| Compound | Symmetry | Case | Functional | Remark | Result |
|---|---|---|---|---|---|
| cadmium aluminum tin oxide (CdAl12Sn5O24) | Pm | - | r2SCANh | - | volume 13.8 Å³/atom |
| ZnMoN2 | P63mc | - | r²SCAN | - | net moment 0.00 μB/atom |
| Al2Te2O9 | R-3c | neutral O vacancy, O-rich | r²SCAN | - | defect formation energy 2.45 eV |
| Zr3CeC2N2 | P21/m | - | r²SCAN | - | energy of formation -1.41 eV/atom |
| lithium tantalum selenide (Li5Ta6Se12) | P-31m | - | r²SCAN | with most of the surface rearranged | mean surface energy of the equilibrium shape 0.50 J/m²; share of the equilibrium shape on its main form of face 49 %; flatness of the equilibrium shape 1.78; elongation of the equilibrium shape 1; sphericity of the equilibrium shape 0.81; formation energy of a 5 nm particle -1.016 eV per atom |
| Ag2CdSiTe3Se | Cm | - | r2SCAN+rVV10 | - | calculated band gap 0.68 eV |
| ordered CdGe0.75Si0.25P2 | P-4 | - | r²SCAN | - | net moment 0.00 μB/atom |
| MgGaAl | Pnma | (210) surface | r²SCAN | - | work function 3.98 eV |
| AcI3 | P21/m | temperature: 300 | PET-OMat, anharmonic (SCPH), on a structure that the potential relaxed and DFT didn't | - | lowest static frequency in the superlattice at 300 K by SCPH in a learned potential 4 cm⁻¹; static frequency of the softest mode that doubles the cell at 300 K by SCPH in a learned potential 4 cm⁻¹; static frequency of the lowest optical mode at Γ, if it's polar, at 300 K by SCPH in a learned potential 8 cm⁻¹; anharmonicity σ, with zero-point motion, at 300 K by SCPH in a learned potential 0.32; vibrational free energy at 300 K by SCPH in a learned potential -90.5 meV per atom; anharmonicity σ, without zero-point motion, at 300 K by SCPH in a learned potential 0.31 |
| NaAcOTe | P4/nmm | (001) surface | HSE06, as a correction to r2SCAN+rVV10 | - | ionisation energy by HSE06 at the most stable face 3.96 eV; electron affinity by HSE06 0.78 eV |
| V5TaAl4Ga3Zn10CuN24 | P1 | - | r²SCAN | - | volume 11.4 Å³/atom |
| AlBeMnMo2Nb2Si | P4/mbm | - | r²SCAN | - | energy of formation -0.29 eV/atom |
| NiGe2F6 | Pa-3 | - | r2SCANh | - | net moment 0.00 μB/atom |
| manganese scandium hafnium nitride (MnScHf3N5) | Cm | - | r²SCAN | - | lead of parallel spins over the best other order -47 meV per magnetic atom |
| Ru3Zn | P21/m | (001) surface | r²SCAN | - | surface energy 1.78 J/m2 |
| Ni12Ge3Se2 | I-4m2 | (001) surface plane, non-spin-polarized | r2SCAN+rVV10 | - | work function 4.30 eV |
| lithium molybdenum oxide (Li4MoO5) | P-1 | - | HSE | - | calculated least direct gap 4.23 eV |
| gadolinium oxide (GdO) | P3m1 | - | r²SCAN | - | shear modulus 34 GPa; Young's modulus 90 GPa |
| potassium tungsten oxide (K2W2O7) | Cmce | (111) surface plane | r²SCAN | - | surface energy 0.41 J/m2 |
| barium hafnium nitride (BaHf6N9) | R-3 | - | r²SCAN | - | shear modulus 56 GPa; Young's modulus 144 GPa |
| cobalt gold antimonide (CoAu3Sb8) | R-3 | - | r²SCAN | - | energy of formation -0.07 eV/atom |
| NaAlZrO4 | Pnma | - | HSE | - | calculated least direct gap 5.97 eV; calculated band gap with spin-orbit coupling 5.86 eV; density 3.98 g/cm³; energy above competing phases 51 meV/atom |
| chromium titanium oxide (CrTi23O48) | P1 | - | r²SCAN | the magnetic order is undecided | net moment 0.03 μB/atom |
| sodium bismuth sulfide (NaBi4S7) | P-3m1 | - | r2SCAN+rVV10 | - | shear modulus 16 GPa; Young's modulus 43 GPa |